At the harmonic transition-state theory on RPBE//rev-vdW-DF2 level, the reaction SiCl2* → SiCl* + Cl* on Mo(110) precovered with 14.3 Si per nm² (1.12 nm² cell) shows a 300 °C reverse rate constant per site at unit coverages, log10(k/s⁻¹) of 6.1 and a log10 of the reaction probability per gas-surface collision at 300 °C of -0.5.
According to ωB97M-V/C-PCM//B3LYP-D4, the aqueous cleavage of the Si-O bond of SiF3-OSi(OSiH3)3 (a cluster model of SiO2) by H3PO4 (3 further explicit waters, etchant at 1 mol/L, associative path) (remark: this method missed its lab check; the change with temperature is unreliable) has a log10 of the Eyring rate constant per bond (s⁻¹) at 80 °C and 1 M etchant of 3.3 and a log10 of the Eyring rate constant per bond (s⁻¹) at 160 °C and 1 M etchant of 3.0.
At the scalar-relativistic r2SCAN level, an isolated pair of neutral Se and Cd atoms (lowest electronic state found, spin-unrestricted) shows an expectation value of the S² operator with the atoms 0.3 Å apart of 0.00, an expectation value of the S² operator with the atoms 0.35 Å apart of 2.00, an expectation value of the S² operator with the atoms 0.4 Å apart of 1.00, an expectation value of the S² operator with the atoms 0.45 Å apart of 2.01, an expectation value of the S² operator with the atoms 0.5 Å apart of 0.58 and an expectation value of the S² operator with the atoms 0.6 Å apart of 2.00.
At the r2SCAN+rVV10 level, polar orthorhombic Hf₀.₅Zr₀.₅O₂ (space group Pca2₁) (single-domain (011) epitaxial film at +3% in-plane biaxial strain, single Hf₁₆Zr₁₆O₆₄ SQS, 1 ∥ long axis, 3 ∥ polarization defined relative to the fluorite phase) (remark: not checked against measurements) shows an elastic stiffness C44 of 86 GPa, an elastic stiffness C55 of 58 GPa and an elastic stiffness C66 of 107 GPa.
At the optB88-vdW level, SiMeCl3 adsorbed on bare C54-TiSi2(001) (adsorbed as the whole molecule, 0.64 per square nanometre) (remark: not checked against measurements; the thin slab distorts; the surface is metastable, as it has a lower form; at best metastable, as a reacted form is lower in r2SCAN+rVV10) shows a ΔE_ads (negative means binding) of -0.87 eV.
According to PBEsol on HSE06 geometries, Al-site P in AlN (charge +1, spin 1/2, about Cs symmetry, nucleus: Al with 4 N at 1.87 to 1.93 Å, 3.18 Å from the atom with the most spin) (remark: this charge is never the stable one; the isotropic part lacks core polarization) has a ²⁷Al isotropic hyperfine coupling constant of 82.0 MHz and a ²⁷Al anisotropic hyperfine constant b (A∥ = a + 2b) of 3.91 MHz.
At the r2SCAN-D4//ωB97X-D3(BJ) level, gaseous RuMeF (name: fluoro(methyl)ruthenium) (remark: not checked against measurements; a structure keeps a stray imaginary mode) shows an adiabatic electron affinity of 1.67 eV and a first VDE of the corresponding monoanion of 1.74 eV.
At the transition-state theory on optB88-vdW//r2SCAN+rVV10 level, bis(dimethylamino)dimethylsilane adsorbed on amorphous WO3 with 4.1 OH per nm² (a model of tungsten's native oxide) (1.46 nm² cell, gas at 10 Pa) (remark: not checked against measurements; one patch of a glass that a learned potential made) shows a log10 of the equilibrium fractional coverage by the intact molecule at 250 °C, ignoring reactions of -5.1.
At the ωB97M-V/SMD//B3LYP-D4 level, the bond-cleaving attack of HF, accompanied by AcOH, on the Si–N bond of the Si3N4 cluster model SiF₃-N(SiH₃)₂ in water (microsolvated by 3 additional H2O, c(preassociated etchant) = 1 mol/L, competing associative path, not the lowest path found) (remark: this method missed its lab check; ωB97M-V's Si-N barriers are far below those from measured etch rates) shows a ΔG‡ at 25 °C (maximum rise in G from the reactants or any prior minimum) of 36.1 kJ mol⁻¹.
At the DFT (r2SCAN) level, Li-site Y in LiNbO3-type LiTaO₃ shows a net atomic charge of Y from Bader analysis, defect charge state +2 of 2.23 e.
According to r2SCAN+rVV10, antipolar orthorhombic (Pbca) HfO2 with Ca on 3.12% of the cation sites and compensating vacancies on 1.56% of the O sites (clamped to the polar phase's (001) plane at +1% biaxial strain, in its own lowest orientation, one quasi-random Hf31CaO63 cell) has a unit-cell volume per cation site of 33.31 Å³ and an average in-plane normal stress, (σ_1 + σ_2)/2, tension positive of 2.7 GPa.
At the DFT (r2SCAN) level, an In atom (bonded to 6 O; 2.66 Å from the defect) at interstitial H (charge +1; as a hydroxyl; nearest metals Zn at 2.5 Å, In at 2.5 Å, In at 2.7 Å, In at 2.7 Å and In at 2.8 Å) in amorphous In-Zn oxide (In:Zn = 1:2) (remark: such values missed their lab check, which had only other elements; a learned potential made the glass) shows a ¹¹⁵In quadrupole coupling C_Q (eQV_zz/h) of -115 MHz and an asymmetry parameter η of the electric field gradient tensor of 0.61.
At the r2SCAN+rVV10 level, initially bare NiAl(110), after adsorbing 13.0 O per nm² (0.92 nm² cell) (remark: a rebuilt layer, which a real surface needn't reach; from a provisional projection; r2SCAN+rVV10's magnetism here may be an artefact) shows a pre-modification mean ICOHP of the back bonds to Ni that survive, at surface Al that becomes bonded to 1 added O of -1.40 eV and a final-state average ICOHP of the unbroken back bonds to Ni of surface Al atoms having 1 added O neighbours of -1.65 eV.
According to hybrid DFT (HSE06), a Ge vacancy in zinc-blende Si₀.₅Ge₀.₅ (F4̄3m, no. 216) (an ordered alloy, charge -1, spin 1/2, about Cs symmetry, nucleus: Si with 4 Ge at 2.40 to 2.43 Å, 7.52 Å from the atom with the most spin) (remark: a lower, rearranged state exists; the state is in doubt; the ground state is unsure; the isotropic part lacks core polarization) has a ²⁹Si A-tensor principal component of least magnitude of -18.6 MHz, a ²⁹Si A-tensor principal component of second-largest magnitude of -19.3 MHz and a largest-magnitude principal component of A(²⁹Si) of -32.1 MHz.
According to rev-vdW-DF2, an adlayer of CH on Si/Ti-terminated Ti5Si3(0001) (1.44 nm² cell) (remark: not checked against measurements) has an average formation energy per adsorbate at a coverage of 2.1 nm⁻², relative to gas-phase CH₄ and H₂ of 0.30 eV.
At the transition-state theory on optB88-vdW//r2SCAN+rVV10 level, RuO4 adsorbed on a full inhibitor layer of acetylacetone (enol) (bound by Hacac → C5H7O2* + ½ H2; 3.4 per nm²) on bare TiN(100) (1.78 nm² cell) (remark: not checked against measurements; each molecule is taken to wait as the bound ion; it binds more strongly between the inhibitors; its electronic state is in doubt; the adsorbed precursor is ionized, so this holds only at about one per cell; with estimated vibrations) shows an Arrhenius E_des for intact molecular desorption at 250 °C of 1.43 eV, a log10 k_des (k_des in s⁻¹) for desorption of the intact molecule at 150 °C of -1.6, a log10 k_des (k_des in s⁻¹) for desorption of the intact molecule at 250 °C of 1.6 and a log10 k_des (k_des in s⁻¹) for desorption of the intact molecule at 350 °C of 3.8.
At the r2SCAN ΔSCF level, the In–Li complex (In_Si–Liᵢ) in Si (charge 0, atom: In with 4 Si at 2.46 to 2.57 Å and 1 Li at 2.50 Å, part of the defect) (remark: such values missed their lab check, which had only other elements; one k-point can split like atoms by about 0.3 eV) shows an In 3d core-level binding energy shift relative to substitutional In on the Si site in charge state -1 of 0.57 eV, an initial-state component of the In 3d XPS chemical shift, referenced to indium substituting for silicon in the -1 charge state of 0.58 eV and a final-state relaxation contribution to the In 3d BE shift (reference: In on the Si sublattice at charge -1) of -0.01 eV.
At the r2SCAN+rVV10 level, HNMe2 adsorbed on Ge(100)-(2×1), with one OH and one H on each dimer, and every OH on the same side of the row (adsorbed as the whole molecule, 0.78 per square nanometre) shows a deformation energy of the surface of 0.14 eV, an adsorbate preparation energy of 0.01 eV, an interaction energy of the deformed adsorbate and surface of -0.97 eV and a nonlocal correlation contribution to the adsorption energy (dispersion) of -0.20 eV.
At the r2SCAN-D4//ωB97X-D3(BJ) level, the gas-phase ion-pair formation e⁻ + nPrNH2 → NH2CH2CH2⁺ (rearranged) + CH3⁻ + e⁻ (parent molecule: propylamine) (remark: not checked against measurements) shows a thermochemical threshold at 0 K of 8.89 eV.
At the DFT (r2SCAN) level, N on O's site in amorphous InGaZnO4 of low density (5.53 g/cm³) (charge 0, with N bonded to Zn at 1.88 Å, Ga at 1.91 Å, Zn at 1.95 Å) (remark: a learned potential made the glass) shows a net charge on that N (Bader partitioning) of -1.13 e.
At the HSE06 on r2SCAN geometries level, an H atom (of a hydroxyl; nearest O at 0.996 and 1.80 Å; its O has In at 2.25 Å (which has 5 O), In at 2.30 Å (6 O), In at 2.35 Å (6 O)) at interstitial H (charge +1; as a hydroxyl; nearest metals In at 2.6 Å, In at 2.6 Å, In at 2.9 Å, In at 3.0 Å and In at 3.2 Å) in non-crystalline In₂O₃ (remark: such values missed their lab check, which had only other elements; a learned potential made the glass) shows an electric quadrupole coupling constant C_Q of the ²H nucleus of 0.208 MHz and an asymmetry parameter η of the electric field gradient tensor of 0.07.
At the DFT (r2SCAN) level, Ag solute in CoSi₂ (Fm3̄m, no. 225) (element-rich limits at μ_i = μ_i(pure element) or where a vacancy formation energy reaches zero, other compounds neglected) (remark: this method missed its lab check; this route is in doubt) shows an equilibrium activation energy for diffusion by the Co vacancy mechanism, relative to its most stable site (Co-rich limit) of 5.03 eV, a Q (V_Si mechanism, equilibrium, Co-rich, from the most stable site) of 2.55 eV, a Q (V_Co mechanism, equilibrium, Si-rich, from the most stable site) of 3.13 eV and an equilibrium activation energy for diffusion by the Si vacancy mechanism, relative to its most stable site (Si-rich limit) of 4.33 eV.
According to DFT (r2SCAN), MoSi₂ (I4/mmm, no. 139) (C11b lattice, tensile axis [100], 4 GPa isotropic pressure maintained, all other σ_ij relaxed, σ and ε taken from the pressurized state) has a lowest normal-mode frequency of a small supercell at tensile strain ε = 10% (centre-of-mass translations omitted, negative for an unstable mode) of 4.16 THz and a lowest normal-mode frequency of a small supercell at tensile strain ε = 12.5% (centre-of-mass translations omitted, negative for an unstable mode) of 2.86 THz.
At the CCSD(T)//PBE0-D3(BJ) level, the gas-phase reaction BH3(py) → BH3 + pyridine (py: pyridine) shows a BDE_298 of 134.0 kJ mol⁻¹.